Simulation summary

Ta12CoRh3 [Fm-3]; PBEsol; DOS within ~0.4 eV of EF: 0.709 states/eV per atom
Ga4B2P5Sb [P3m1]; PBEsol; DOS within ~0.4 eV of EF: 0.131 states/eV per atom
IrNi3Cu2 [P-3m1]; PBEsol; DOS within ~0.4 eV of EF: 1.285 states/eV per atom; spin polarisation near the Fermi level: -15.69 %; arithmetic mean of the Voigt and Reuss shear moduli: 94.00 GPa; modulus of elasticity (Hill average): 247.9 GPa; C11: 392.3 GPa; C12: 163.2 GPa
Hf4Zn2In5 [P2/m]; HISS; DOS within ~0.4 eV of EF: 0.250 states/eV per atom
ZnMoF6 [P4/mmm], P4/mmm order with 33% unlike pairs; PBEsol; DOS within ~0.4 eV of EF: 0.353 states/eV per atom; spin polarisation near the Fermi level: 54.45 %; largest local magnetic moment (spin contribution): 1.417 μB; energy per atom referenced to the Fm-3m atomic arrangement: 147.0 meV atom⁻¹
GaBN2 [P-6m2]; r²SCAN+rVV10; DOS within ~0.4 eV of EF: 0.054 states/eV per atom
Ti2NbVO8 [P2/m], (001) biaxial strain, ε = +0.5%; PBEsol; DOS within ~0.4 eV of EF: 0.360 states/eV per atom; spin polarisation near the Fermi level: 69.02 %; largest local magnetic moment (spin contribution): 1.516 μB; strain energy per atom: 0.371 meV atom⁻¹; mean biaxial stress (tension positive): 1.402 GPa
WNb2S2Se2Te2 [P3m1]; rVV10; DOS within ~0.4 eV of EF: 0.637 states/eV per atom
Sr4MgZn3 [P4/mmm]; AM05; DOS within ~0.4 eV of EF: 0.711 states/eV per atom
Ge5Si7C4 [Pm], at 20 GPa; rev-vdW-DF2; DOS within ~0.4 eV of EF: 0.114 states/eV per atom
MnCoNi14 [Amm2]; r²SCAN; DOS within ~0.4 eV of EF: 1.045 states/eV per atom; spin polarisation near the Fermi level: -72.35 %; largest local magnetic moment (spin contribution): 3.549 μB
Bi2Sn3Sb6 [R3m], pressure: 0.5 GPa; LDA; DOS within ~0.4 eV of EF: 0.386 states/eV per atom